Computed values

Calculations on LiNbO<sub>3</sub> (Pm-3m) with TPSS yield a calculated smallest direct gap of 2.630 eV. Experimentally, LiNbO3 (R3c) has a smallest direct gap of 3.9 eV (single crystal, 298 K, direct transition).
With PBEsol, we obtain for rhombohedral potassium lutetium tetrafluoride (R-3m) a shear modulus (Hill average) of 32.29 GPa, a Young's modulus (Hill average) of 82.25 GPa, an elastic constant C11 of 116.5 GPa, an elastic constant C12 of 53.69 GPa, an elastic constant C13 of 32.80 GPa and an elastic constant C33 of 86.09 GPa.
With LDA, we obtain for NbMoCSi (R3m) a density of states within about 0.2 eV of the Fermi level of 0.863 states/eV per atom and a mean Fermi velocity of 3.481 10⁵ m/s.
With PET-OMat-S (machine-learned potential), we obtain for ordered Ta<sub>0.5</sub>Nb<sub>0.5</sub>P (P-6m2) a volume of 16 Å³ per atom.
Calculations on Al3NPAs (P3m1) with LDA yield a volume of 17 Å³ per atom.
With PBE, we obtain for B1 LaAs a shear modulus (Hill average) of 40.05 GPa, a Young's modulus (Hill average) of 99.84 GPa, an elastic constant C11 of 150.7 GPa, an elastic constant C12 of 23.07 GPa and an elastic constant C44 of 29.05 GPa.
With PBE+D3(BJ), we obtain for ordered In<sub>0.75</sub>Ga<sub>0.25</sub>Se<sub>0.5</sub>S<sub>0.5</sub> (P3m1) (-4.5% biaxial strain in the (0001) plane) a strain normal to the (0001) plane of 2.546 %.
With PET-OMAD-S+D3(BJ) (machine-learned potential), we obtain for MoSTe (R3m) (+3% biaxial strain in the (0001) plane) a lowest optical phonon at the zone centre (negative if imaginary) of 164.2 cm⁻¹.
Calculations on Ge<sub>5</sub>Si (Imm2) (+0.5% biaxial strain in the (001) plane) with PBEsol (remark: doubtful: the gap is so narrow that the bands may be inverted) yield a hole mass (harmonic mean over directions) of 0.055 m_e.
Calculations on cubic CsPbF3 (Pm-3m) with PBEsol yield an electron effective mass of 0.41 electron masses.
With r²SCAN+rVV10, we obtain for CaPb (P4/mmm) a density of states within about 0.4 eV of the Fermi level of 0.369 states/eV per atom.
Calculations on Sc5YN6 (P2/m) with PBEsol yield a calculated band gap of 0.0 eV.